Pb3SnF4Br4 [Cm] (uniaxially strained by +1.6% along [010], zero transverse strain) was studied in HSE06, where its calculated energy gap equals 3.34 eV. AuVS2 (gold vanadium sulfide) [R-3m] was studied in PBEsol, where its enthalpy of formation equals -0.72 eV/atom.